When rubidium telluride in #194 is calculated with DD-RSH-CAM with spin-orbit coupling, the calculated minimum direct energy gap less the fundamental gap with the dielectric-dependent range-separated hybrid DD-RSH-CAM is 0.00 eV.
We ran r2SCAN+rVV10 with independent particles and HSE06's gap, where absorption reaches 1 per μm on LiTcO₂F₄ in #113 (remark: by direct transitions alone, 0.05 eV above the indirect gap) and found that its absorption onset (α = 1 μm⁻¹) is 4.23 eV.
When Zr₄CON₂ in #47 is calculated with DFT (PBE), the D_calc is 7.04 g cm⁻³, the formation energy ΔE_cp relative to the most competing phases is 33 meV per atom, the crystal binding energy relative to isolated atoms is 7.52 eV per atom and the total density of states (TDOS) at E_F is 0.37 per eV per atom.
We ran r2SCAN meta-GGA on PdBe2Al in Fm-3m and found that its enthalpy of formation is -0.30 eV per atom.